Computed values

FeSbO4 (iron antimonate) in Cmmm was studied in GW (G₀W₀@r2SCAN), where its calculated smallest direct gap equals 3.03 eV, its calculated band-gap energy (incl. SOC) equals 3.02 eV, its quasi-particle pole strength at the valence band top equals 0.71 and its quasiparticle renormalization factor Z at the CBM equals 0.70.

Within r2SCAN+rVV10, LiNb6Cl19 in Pmma is found to have a calculated smallest direct gap of 0.95 eV.

InGaSnF6 in P3m1 was studied in HSE06 hybrid DFT, where its calculated smallest direct gap equals 4.01 eV, its calculated band-gap energy (incl. SOC) equals 3.80 eV and its calculated direct band gap with SOC equals 3.93 eV.

RaNiCm2O5 in Immm was studied in HSE06 hybrid DFT, where its calculated smallest direct gap equals 3.77 eV and its calculated band-gap energy (incl. SOC) equals 3.49 eV.

Sr8AuP5 in I-4 was studied in HSE06 hybrid DFT, where its calculated smallest direct gap equals 1.77 eV, its calculated band-gap energy (incl. SOC) equals 1.43 eV and its calculated direct band gap with SOC equals 1.58 eV.

ordered InBr0.6Cl0.4 in C2/m was studied in HSE06 hybrid DFT, where its calculated smallest direct gap equals 1.47 eV and its calculated band-gap energy (incl. SOC) equals 1.43 eV.

Mn3TiO6 in P1 was studied in HSE06 hybrid DFT, where its calculated smallest direct gap equals 1.58 eV.

Within HSE06 hybrid DFT, VP2O7 in P21/c is found to have a calculated smallest direct gap of 2.97 eV.